{"formula": "NiTa2O6", "sg": "P-1", "case": "-1% biaxial strain in the (001) plane", "xc": "PBEsol", "magnetization M [μB per atom]": 0.22}
{"formula": "PbFe₂TiO₆", "sg": "R3", "case": "+1% (0001) biaxial strain, out-of-plane dimension fixed", "xc": "PBEsol", "magnetization M [μB per atom]": 0.00}
{"formula": "Re₂S₃Te", "sg": "P3m1", "case": "in the unit cell of W₂S₃Te", "xc": "PBE+D3(BJ)", "magnetization M [μB per atom]": 0.09}
{"formula": "Tl₂MnGeTe₄", "sg": "I4̄2m", "case": "-2.4% biaxial strain parallel to (001)", "xc": "PBEsol", "magnetization M [μB per atom]": 0.00}
{"formula": "Co₃Pd₃In₂Bi₂", "sg": "Pmm2", "xc": "r2SCAN", "magnetization M [μB per atom]": 0.31}
{"formula": "MnFe₃", "sg": "P4/mmm", "case": "+3% biaxial strain parallel to (100)", "xc": "LDA (VWN)", "magnetization M [μB per atom]": 1.79}
{"formula": "AlV3O6", "sg": "R3", "xc": "PBE", "magnetization M [μB per atom]": 0.60}
{"formula": "CaCo4O8", "sg": "R-3m", "xc": "PBE", "magnetization M [μB per atom]": 0.15}
{"formula": "Ru₄GeSi", "sg": "P6̄m2", "xc": "LDA", "magnetization M [μB per atom]": 0.00}
{"formula": "MnFe₂Pd₃", "sg": "Pmmm", "xc": "PBEsol", "magnetization M [μB per atom]": 1.77}
{"formula": "V6O13", "sg": "C2/m", "xc": "PBE", "magnetization M [μB per atom]": 0.21}
{"formula": "K2SrNiN6O12", "sg": "Fm-3", "case": "at 4.5 GPa", "xc": "B3LYP", "magnetization M [μB per atom]": 0.09}
{"formula": "Mn₃Co₃AsSbP", "sg": "P6̄", "xc": "r2SCAN", "magnetization M [μB per atom]": 1.36}
{"formula": "schafarzikite-type MnSb₂O₄", "xc": "r2SCAN", "magnetization M [μB per atom]": 0.00}
{"formula": "HfTi₂VO₈", "sg": "Pm", "case": "+0.8% strain applied along the [100] axis", "xc": "HSEsol", "magnetization M [μB per atom]": 0.08}
{"formula": "LaFe₃Sn₂", "sg": "P6/mmm", "case": "-0.8% biaxial strain parallel to (0001)", "xc": "PBE", "magnetization M [μB per atom]": 0.99}
{"formula": "RuPtMn2", "sg": "F-43m", "case": "on the lattice of FePtMn2", "xc": "AM05", "remark": "doubtful", "magnetization M [μB per atom]": 1.07}
{"formula": "WReSe₃Te", "sg": "P3m1", "xc": "rev-vdW-DF2", "magnetization M [μB per atom]": 0.05}
{"formula": "VSSe", "case": "sheet", "xc": "PBE+U", "magnetization M [μB per atom]": 0.33}
{"formula": "MnNi₂Cl₆", "case": "two-dimensional (2D) nanosheet", "xc": "HSE06", "magnetization M [μB per atom]": 1.00}
{"formula": "CoCrTe₄", "sg": "P2₁/c", "xc": "PBEsol", "remark": "doubtful", "magnetization M [μB per atom]": 0.21}
{"formula": "Cr₂SbBr₂I", "sg": "Pmm2", "xc": "r2SCAN+rVV10", "remark": "doubtful: the k-mesh, or the interpolation on it, may be too coarse", "magnetization M [μB per atom]": 1.10}
{"formula": "Zr₃Fe₂Sb₃P", "sg": "P6₃/mcm", "xc": "PBE", "magnetization M [μB per atom]": 0.00}
{"formula": "CoCu3", "sg": "P-6m2", "xc": "PBE", "magnetization M [μB per atom]": 0.40}
{"formula": "Fe₃Co₄PtPd₄", "sg": "Pmm2", "case": "-2.25% (010) biaxial strain, out-of-plane dimension fixed", "xc": "vdW-DF2", "magnetization M [μB per atom]": 1.41}
{"formula": "Ni-diopside (CaNiSi₂O₆)", "case": "-1% strain applied along the [001] axis", "xc": "PBE+U", "magnetization M [μB per atom]": 0.20}
{"formula": "EuFe₉Ga₂", "sg": "I4₁/amd", "xc": "PBE+U", "magnetization M [μB per atom]": 1.13}
{"formula": "Co2VSi", "sg": "Fm-3m", "case": "on the lattice of Co2FeSi", "xc": "RPBE", "magnetization M [μB per atom]": 0.74}
{"formula": "CoPdFe", "sg": "P3̄m1", "xc": "r2SCAN", "magnetization M [μB per atom]": 1.69}
{"formula": "CdMnTe₂", "sg": "Cmmm", "case": "+2% biaxial strain parallel to (100)", "xc": "PBEsol", "magnetization M [μB per atom]": 0.00}
{"formula": "škáchaite (CaCoC₂O₆)", "xc": "PBE+U", "magnetization M [μB per atom]": 0.30}
{"formula": "Ba2FeNbO6", "sg": "I4/mmm", "xc": "r2SCAN", "magnetization M [μB per atom]": 0.50}